{"formula": "tetragonal TaCo₈", "sg": "I4/mmm", "xc": "SevenNet-0 (machine-learned potential)", "lowest zone-centre optic mode frequency (negative when imaginary) [1/cm]": 106.2}
{"formula": "orthorhombic Nb₈Sn₃AuC₄", "sg": "Imm2", "case": "at 3 gigapascals", "xc": "DFT-HSE06", "DOS near EF (about ±0.4 eV) [states/eV per atom]": 0.384}
{"formula": "trigonal Mo₃Co₂NiSi₃", "sg": "P3m1", "case": "uniaxially strained by +2% along [11̄00], zero transverse strain", "xc": "DFT-r2SCAN", "average nearest-neighbour interatomic distance [angstrom]": 2.356, "shortest Si–neighbor distance in the first coordination shell [angstrom]": 2.270, "longest Si–X distance (X = first-shell neighbor) [angstrom]": 2.858}
{"formula": "Cd4Mg3ZnS2Te6", "sg": "Cm", "case": "+4.5% shear strain between [010] and [100]", "xc": "r2SCAN50", "computed minimum vertical band gap [eV]": 3.935}
{"formula": "hexagonal PuOs₂", "sg": "P6₃/mmc", "xc": "DFT-PBEsol", "magnetic moment [μ_B/atom]": 1.44}
{"formula": "tetragonal NbCo₃Si₂", "sg": "P4/mmm", "case": "lattice fixed to that of NbCo₃Al₂", "xc": "DFT-r2SCAN", "DOS near EF (about ±0.2 eV) [states/eV per atom]": 0.430, "spin polarization around the Fermi energy [%]": 39.34, "largest on-site spin moment [Bohr magnetons]": 0.684}
{"formula": "monoclinic C₂H₅N₇O₄", "sg": "P2₁/c", "case": "at 0.5 gigapascals", "xc": "CHGNet 0.3.0+D3(BJ) (machine-learned potential)", "remark": "doubtful: it relaxed to a cell whose proportions differ from the given one's by over 8%; without LO-TO splitting", "maximum zone-center phonon frequency (no LO-TO splitting) [1/cm]": 3230}
{"formula": "trigonal Bi₂CF₂", "sg": "P3̄m1", "xc": "rVV10", "bulk modulus B0 [GPa]": 81}
{"formula": "triclinic ordered LaAl₀.₂₅Ga₀.₇₅O₃", "sg": "P1̄", "xc": "DFT (LDA)", "remark": "doubtful: it includes the strain energy of another functional's geometry", "formation enthalpy [eV/atom]": -3.14}
{"formula": "orthorhombic Nb₃V₂W₃", "sg": "Immm", "xc": "HISS", "volume [Å³ per atom]": 15.9}
{"formula": "trigonal InSbSSe₂", "sg": "P3m1", "case": "uniaxially strained by +1% along [112̄0], zero transverse strain", "xc": "rev-vdW-DF2", "mh* (harmonic average over directions) [m_0]": 0.469, "median optical transition energy [eV]": 2.850, "E_strain [meV atom⁻¹]": 0.560, "uniaxial stress (tension positive) [GPa]": 0.756}
{"formula": "rhombohedral Co₃Ge₂S₂", "sg": "R3̄m", "xc": "DFT-r2SCAN", "DOS near EF (about ±0.2 eV) [states/eV per atom]": 0.304, "spin polarization around the Fermi energy [%]": 90.00, "largest on-site spin moment [Bohr magnetons]": 0.389}
{"formula": "tetragonal ordered InP₀.₈₇₅Sb₀.₁₂₅", "sg": "P4̄m2", "case": "lattice fixed to that of In₈As₇Sb", "xc": "GFN1-xTB (tight binding)", "elastic modulus C44 [GPa]": 29.33, "Voigt-Reuss-Hill Poisson ratio ν_VRH": 0.299, "longitudinal sound velocity vl (polycrystalline) [km/s]": 4.181, "isotropic aggregate VS [km/s]": 2.238, "elastic Debye temperature θD [K]": 242.5}
{"formula": "tetragonal RuAl₂B₂", "sg": "P4/mbm", "xc": "MGGAC", "computed band gap Eg [eV]": 0.00}
{"formula": "trigonal ordered WS₀.₅SeTe₀.₅", "sg": "P3m1", "case": "under biaxial strain of +1.6% in the (0001) plane, other dimensions fixed", "xc": "rev-vdW-DF2", "E_strain [meV atom⁻¹]": 6.565, "average in-plane stress (tensile positive) [GPa]": 3.348}
{"formula": "trigonal K₂RuH₆", "sg": "P3̄m1", "xc": "DFT-r2SCAN", "computed band gap Eg [eV]": 0.57}
{"formula": "Cs3RbIr2Cl2Br10", "sg": "Pmm2", "case": "at 2 GPa", "xc": "DFT-HSE06", "remark": "doubtful: the run may have ended in a false, metastable or unconverged electronic or spin state", "largest on-site spin moment [Bohr magnetons]": 0.714}
{"formula": "orthorhombic RbKS", "sg": "Pnma", "xc": "MS-PBEl", "volume [Å³ per atom]": 34.8}
{"formula": "trigonal Fe₇Pd₂", "sg": "P3̄m1", "xc": "SOGGA11", "magnetic moment [μ_B/atom]": 2.22}
{"formula": "C5H4N2O2", "sg": "P21/m", "case": "-2% uniaxial strain along [010]", "xc": "rVV10", "E_strain [meV atom⁻¹]": 0.315, "uniaxial stress (tension positive) [GPa]": -0.544}
{"formula": "tetragonal V₂N", "sg": "I4₁/amd", "xc": "rMS-RPBEl", "DOS near EF (about ±0.2 eV) [states/eV per atom]": 0.867}
{"formula": "rhombohedral ordered In₀.₆₂₅Ga₀.₃₇₅As₀.₆₂₅Sb₀.₃₇₅", "sg": "R3m", "xc": "DFT-r2SCAN", "volume [Å³ per atom]": 28.8}
{"formula": "rhombohedral Sr₂PdAl", "sg": "R3m", "xc": "N12", "lowest zone-centre optic mode frequency (negative when imaginary) [1/cm]": 71.90}
{"formula": "tetragonal YbBiO₄", "sg": "I4₁/amd", "case": "lattice fixed to that of YbVO₄", "xc": "DFT-r2SCAN", "remark": "4f levels left out", "computed minimum vertical band gap [eV]": 1.514}
{"formula": "tetragonal CaFe₂Si₂", "sg": "I4/mmm", "case": "-1% uniaxial strain parallel to [001]", "xc": "SOGGA11", "E_strain [meV atom⁻¹]": 0.589, "uniaxial stress (tension positive) [GPa]": -0.730}
{"formula": "tetragonal Ca₂HFBr₂", "sg": "P4̄m2", "xc": "DFT-r2SCAN", "effective mass of electrons [m_0]": 0.66}
{"formula": "LiVTe2", "sg": "P-3m1", "xc": "SevenNet-l3i5 (machine-learned potential)", "formation enthalpy [eV/atom]": -0.45}
{"formula": "TiP-type HfAs", "sg": "P63/mmc", "case": "+3% biaxial strain in the (0001) plane", "xc": "PET-OMat-S (machine-learned potential)", "E_strain [meV atom⁻¹]": 17.00, "average in-plane stress (tensile positive) [GPa]": 4.478}
{"formula": "NbMo", "sg": "Pm-3m", "experiment": "Nb0.5Mo0.5 (alloy, bcc, Im-3m): Debye temperature = 380 K (calorimetric)", "xc": "PET-OMat-S (machine-learned potential)", "longitudinal sound velocity vl (polycrystalline) [km/s]": 5.551, "isotropic aggregate VS [km/s]": 2.454, "elastic Debye temperature θD [K]": 321.1}
{"formula": "monoclinic Al₆As₅Sb", "sg": "Pm", "xc": "DFT-r2SCAN", "mh* (harmonic average over directions) [m_0]": 0.285, "median optical transition energy [eV]": 4.662}
{"formula": "rhombohedral KIrTe₂", "sg": "R3̄m", "xc": "DFT-PBEsol", "remark": "doubtful: two programs disagree under PBEsol", "mh* (harmonic average over directions) [m_0]": 0.508}
{"formula": "rhombohedral NaScPb₂O₆", "sg": "R3", "xc": "SevenNet-l3i5+D3(BJ) (machine-learned potential)", "remark": "without LO-TO splitting", "maximum zone-center phonon frequency (no LO-TO splitting) [1/cm]": 579}